First-principles data

Compound, Space group, Functional, Result
(NO₂)PF₆, "Cmmm, orthorhombic", r2SCAN+rVV10 shifted to the HSE06 gap, index of refraction along a at a wavelength of 589 nm 1.38; RI at 589 nm (along b) 1.67; refractive index nc at 589 nm 1.39
Cs₂Mo₂O₅(HAsO₄)₂·H₂O, "P1̄, triclinic", r²SCAN, electron effective mass at 12° from [101̄] 39 m_0
Y₂SiSe, "I4₁/amd, tetragonal", r²SCAN, shortest Y–Si bond length 2.87 angstrom; shortest Y–Se bond length 2.91 angstrom
Zn₃MnO₄, "I4̄2m, tetragonal", HSE, calculated min. direct gap 1.78 eV
PdTeO₃, "C2/m, monoclinic", r2SCAN+rVV10 shifted to the HSE06 gap, calculated E_onset − Eg 0.39 eV; direct absorption onset at α = 10 μm⁻¹ 3.15 eV; direct contribution to the absorption coefficient at 589 nm 0.00 per μm; ideal solar cell efficiency for a 0.5 μm thick absorber with direct absorption only 4.9 %
NaS₂, "I4̄2d, tetragonal", r²SCAN, number of electrons in occupied 3p states per S atom 4.5; occupied S 3p band centre relative to the VBM -2.86 eV
CeCoSi₂, "Cmcm, orthorhombic", r²SCAN, number of electrons in occupied 3p states per Si atom 2.7; barycentre of the filled part of the Si 3p band referenced to the Fermi energy -3.23 eV
orthorhombic KAlO₂, -, r²SCAN, VB1–VB2 splitting 0.00 eV
Mn₂(CO₃)₃, "P1, triclinic", HSE, calculated band-gap energy 2.38 eV
Hf₅Co₆Al, "Immm, orthorhombic", r²SCAN, shortest Hf–Co bond length 2.64 angstrom; shortest Co–Al bond length 2.71 angstrom
MgNbAu₂, "P4/mmm, tetragonal", r²SCAN, shear modulus μ 47.5 GPa; Young's modulus 127 GPa; Poisson ratio 0.34; mass density 12.2 g/cc; bulk modulus 131 GPa; elastic anisotropy (universal index) 1.7
SrY₂Mg, "P4mm, tetragonal", r²SCAN, mean Sr Bader volume 26.6 Å^3; mean Y Bader volume 36.4 Å^3; mean Mg Bader volume 38.3 Å^3
K₃TaTe₃S, "R3m, rhombohedral", r2SCAN+rVV10, calculated band-gap energy 1.56 eV
BaOs2P2, I4/mmm, r²SCAN, absorptive part of the interband relative permittivity at 0.5 eV 0.47; absorptive part of the interband relative permittivity at 0.75 eV 4.9; absorptive part of the interband relative permittivity at 1 eV 17; absorptive part of the interband relative permittivity at 1.25 eV 18; absorptive part of the interband relative permittivity at 1.5 eV 18; absorptive part of the interband relative permittivity at 2 eV 12
Ca₂TaIr₄Si₃, "P4̄m2, tetragonal", r²SCAN, 11 component of the elastic stiffness tensor in Voigt notation 216 GPa; 12 component of the elastic stiffness tensor in Voigt notation 151 GPa; 13 component of the elastic stiffness tensor in Voigt notation 117 GPa; 33 component of the elastic stiffness tensor in Voigt notation 248 GPa; 44 component of the elastic stiffness tensor in Voigt notation 65.5 GPa; 66 component of the elastic stiffness tensor in Voigt notation 99.3 GPa
Zr₆CrSn₂, "P6̄2m, hexagonal", r²SCAN, net magnetization 0.00 Bohr magnetons per atom
MgNi₃, "R3̄m, rhombohedral", r²SCAN, bulk modulus B0 146 GPa
ZnBeS₂, "I4̄2d, tetragonal", r²SCAN, dE_g/dP -27.4 meV/GPa; calculated volume deformation potential of the band gap aV 2.40 eV; calculated V(∂Eg^dir/∂V) 2.40 eV; bulk modulus 87.5 GPa
Sr₂PdAl₄Si₃, "P4̄m2, tetragonal", r²SCAN, absorptive part ε2 of the interband dielectric function averaged from 800 to 2500 nm 33
PdNF, "P1̄, triclinic", r2SCAN+rVV10, wavelength of the dip in reflectivity 550 nm; reflectivity at the bottom of the spectral dip 20 %
Cs₂LaNpS₄, "P3̄m1, trigonal", HSE, calculated min. direct gap 1.55 eV
Sc₂Co₃Al, "R3̄m, rhombohedral", r²SCAN, mean Sc Bader volume 11.1 Å^3; mean Co Bader volume 18.1 Å^3; mean Al Bader volume 11.4 Å^3
MnCo2, C2/m, r²SCAN, Fermi-level density of states 0.55 per eV per atom
NaMg(SO₄)₂, "P3̄m1, trigonal", r²SCAN, net magnetization 0.08 Bohr magnetons per atom